DFT results

Compound & Space group & Case & Method & Result \\
\hline
LiVCl₄ & P1̄ & - & r²SCAN+U+rVV10 & average Li vibrational frequency ω_av 271 cm^-1; average V vibrational frequency ω_av 229 cm^-1; average Cl vibrational frequency ω_av 189 cm^-1 \\
TaVO₄ & I4₁md & - & r²SCAN+U & u_rms of Ta along c at 298 K 0.056 Å; u_rms,⊥c(Ta, 298 K) 0.067 Å; u_rms of V along c at 298 K 0.055 Å; u_rms,⊥c(V, 298 K) 0.066 Å; u_rms of O along c at 298 K 0.069 Å; u_rms,⊥c(O, 298 K) 0.078 Å \\
Sr₃Pt₂O₆ & C2/c & 600 K & r²SCAN & v_median of heat carriers along the axis of smallest κ 1.7 km s⁻¹; κ-weighted median phonon lifetime for transport along the least conductive direction 6.2 ps \\
Ag₂Ga₂SeS₃ & C2 & 300 K & r²SCAN & phononic part of the thermal conductivity for heat flow along the crystallographic a axis 0.78 W m⁻¹ K⁻¹; lattice thermal conductivity along the b axis 0.79 W m⁻¹ K⁻¹; c-axis phonon thermal conductivity k_ph 0.85 W m⁻¹ K⁻¹ \\
LiAlSe₂ & Pna2₁ & - & r²SCAN & refractive index for light polarized along the a axis 2.141; n (E ∥ b) 2.112; refractive index n_c (E ∥ c) 2.148 \\
RbHTeOF₄ & C2/c & - & r²SCAN & ω_LO,max 3433 cm^-1 \\
BiAlBr₆ & P1̄ & mobile electrons & HSE06 + spin-orbit coupling & Seebeck coefficient α for a doping density of 1e+18/cm³ at 600 K -661 μV/K; Seebeck coefficient α for a doping density of 1e+19/cm³ at 600 K -462 μV/K; Seebeck coefficient α for a doping density of 1e+20/cm³ at 600 K -264 μV/K; Seebeck coefficient α for a doping density of 1e+21/cm³ at 600 K -60 μV/K \\
MgGaAlO₄ & P4₁22 & 600 K & r²SCAN & phononic part of the thermal conductivity for heat flow along the crystallographic a axis 16 W m⁻¹ K⁻¹; lattice thermal conductivity along the b axis 16 W m⁻¹ K⁻¹; c-axis phonon thermal conductivity k_ph 17 W m⁻¹ K⁻¹ \\
Pd & - & - & r²SCAN & root-mean-square displacement of Pd along one axis at 298 K 0.079 Å \\
TlBe₂(BO₃)F₂ & R32 & - & r²SCAN & largest linear electro-optic coefficient 0.57 pm/V; largest EO figure of merit n³r 2.56 pm/V; largest n³r divided by the dielectric constant along the field 0.22 pm/V \\
CaPbF₆ & Fm3̄m & - & r²SCAN & E_above_hull 8 meV/atom; cohesive energy per atom 4.17 eV per atom; mass density 3.74 g/cc; ΔE_f with SOC -2.863 eV per atom \\
LuOI & P4/nmm & holes & r²SCAN + spin-orbit coupling & Seebeck coefficient α for a doping density of 1e+18/cm³ at room temperature 609 μV/K; Seebeck coefficient α for a doping density of 1e+19/cm³ at room temperature 419 μV/K; Seebeck coefficient α for a doping density of 1e+20/cm³ at room temperature 263 μV/K; Seebeck coefficient α for a doping density of 1e+21/cm³ at room temperature 114 μV/K \\